First-principles data

Within PBEsol on r²SCAN+rVV10 geometries, rutile TiO2 with 1 Si for Ti in 8 formula units ((110) film clamped to the lattice of IrO2, space group Cm, the ideal rutile cell's axes a ≤ b) (remark: this method missed its lab check; for one orientation of the dopants) is found to have an aa component of the electronic dielectric tensor of 6.88, an ε∞ along b of 6.88 and an ε∞ along c of 6.97.

Ruddlesden-Popper Sr2ZrO4 ((001) film at -2% biaxial strain, space group Pbca, the ideal Ruddlesden-Popper cell's axes a ≤ b) was studied in PBEsol (remark: the same calculation in PBEsol on the r2SCAN+rVV10 structure missed its lab check), where its aa component of the electronic dielectric tensor equals 4.23, its ε∞ along b equals 4.23 and its ε∞ along c equals 4.18.

Within LDA, a (111) superlattice of perovskite SrTiO3 and SrZrO3 (1 and 3 cation planes in turn, stress-free, space group P21/c, pseudocubic axes a ≤ b ≤ c) (remark: the same calculation in PBEsol on the r2SCAN+rVV10 structure missed its lab check) is found to have an aa component of the electronic dielectric tensor of 5.00, an ε∞ along b of 5.01 and an ε∞ along c of 5.01.

Within LDA, perovskite-type SrZrO3 (orthorhombic Pnma, fully relaxed, pseudocubic setting with a ≤ b ≤ c) (remark: the same calculation in PBEsol on the r2SCAN+rVV10 structure missed its lab check) is found to have an aa component of the electronic dielectric tensor of 4.64, an ε∞ along b of 4.68 and an ε∞ along c of 4.68.

Within PBEsol on r²SCAN+rVV10 geometries, rutile-phase TiO2 containing 1 Al and 1 Ta in place of Ti atoms per 8 formula units (lowest-energy configuration sampled, (110) thin film at +2% biaxial epitaxial strain, space group P1, axes referred to ideal rutile with a ≤ b) (remark: this method missed its lab check; for one orientation of the dopants) is found to have an aa component of the electronic dielectric tensor of 6.45, an ε∞ along b of 6.45 and an ε∞ along c of 7.48.

the 8-formula-unit SrTiO3 perovskite supercell with 7 Ba substituted for Sr (single SQS, zero stress, space group R3m, pseudocubic axes a ≤ b ≤ c) was studied in PBEsol (remark: the same calculation in PBEsol on the r2SCAN+rVV10 structure missed its lab check), where its aa component of the electronic dielectric tensor equals 6.04, its ε∞ along b equals 6.04 and its ε∞ along c equals 6.04.

perovskite SrTiO3 with 1 Sc for Ti and 1 F for O in 8 formula units (lowest arrangement found, stress-free, space group Cm, pseudocubic axes a ≤ b ≤ c) was studied in PBEsol on r²SCAN+rVV10 geometries (remark: this method missed its lab check), where its aa component of the electronic dielectric tensor equals 5.85, its ε∞ along b equals 5.85 and its ε∞ along c equals 5.50.

a TiO2/ZrO2 superlattice (rutile phase, (001) stacking) (3 and 1 cation planes in turn, stress-free, space group Imma, the ideal rutile cell's axes a ≤ b) was studied in PBEsol (remark: the same calculation in PBEsol on the r2SCAN+rVV10 structure missed its lab check), where its aa component of the electronic dielectric tensor equals 6.26, its ε∞ along b equals 6.26 and its ε∞ along c equals 7.41.